strontium manganese fluoride (SrMnF6) [R-3m], (11-20) face, 10.7 Å film / PBEsol / ionization energy 8.1 eV
Sn2O3 [R-3], sheet, 2 layers / r2SCAN / ionization energy 5.6 eV
(10-11)-oriented A-La2O3 surface, 8.9 Å film / r2SCAN / ionization energy 2.4 eV
indium tin bromide (InSnBr3) [R-3], (0001) face, 14.2 Å film / WC / ionization energy 5.0 eV
MgCdSSe [Cm], (010) surface, 8.3 Å film / HSE06 / ionization energy 6.7 eV
(0 0 1)-oriented VOF surface [P4_12_12], 7.6 Å film / HSE12 (remark: doubtful: this k-mesh is coarse for a metal) / ionization energy 5.6 eV
CaPb2O2Cl2, neutral Cl vacancy in a sheet, 35-atom cell / TASK (remark: doubtful) / ionization energy 3.6 eV
potassium bismuth oxide (KBiO2) [C2/c], (1 0 0) face, 6.4 Å film / TPSS / ionization energy 4.9 eV
potassium zirconium fluoride (K2ZrF6) [C2/c], (0 1 0) face, 11.4 Å film / HSE06 / ionization energy 8.6 eV
indium phosphide (InP) [P4_2/mnm], (1 0 0) face, 7.2 Å film / PBEsol / ionization energy 5.3 eV [measured: InP (F-43m): ionisation energy = 5.65 eV ((100) face, cleaned and annealed surface, UV photoemission)]
(11-20)-oriented SnPb4S4Te surface [R3m], 8.5 Å film / rSCAN / ionization energy 4.6 eV
(0 1 0)-oriented HgAg2GeS3Se surface [Cm], 15.9 Å film / PBEsol / ionization energy 5.9 eV